{"formula": "an O vacancy with added H near the interface of amorphous Al2O3 on amorphous InGaZnO4", "case": "2.0 Å into the amorphous Al2O3 from interface 2", "xc": "hybrid DFT (HSE06)", "remark": "one site in one model; shallow levels aren't counted; the passivant doesn't stay bonded at the defect; a nearby site is lower; a lower state of another sort isn't counted; includes a wider rearrangement of the stack", "thermodynamically stable charge state for all Fermi levels in the gap of amorphous InGaZnO4 [e]": 3}
{"formula": "oxygen-vacancy–chlorine complex near the amorphous SiO2/amorphous InGaZnO4 interface (model no. 2)", "case": "in the amorphous InGaZnO4, 1.3 Å away from interface 2", "xc": "DFT (r2SCAN)", "remark": "one site in one model; shallow levels aren't counted", "thermodynamically stable charge state for all Fermi levels in the gap of amorphous InGaZnO4 [e]": 1}
{"formula": "O vacancy with 2 added H atoms near the amorphous HfO2/amorphous InGaZnO4 interface", "case": "in the amorphous InGaZnO4, 2.4 Å away from interface 1", "xc": "HISS", "remark": "one site in one model; shallow levels aren't counted; the passivant doesn't stay bonded at the defect; includes a wider rearrangement of the stack", "thermodynamically stable charge state for all Fermi levels in the gap of amorphous InGaZnO4 [e]": 4}